Calculated properties

| Formula | Space group | System | Theory | Volume [Å³/atom] |
|---|---|---|---|---|
| CaV₂O₆ | C2/m, #12 | -0.5% strain applied along the [001] axis | GGA-PBEsol | 15 |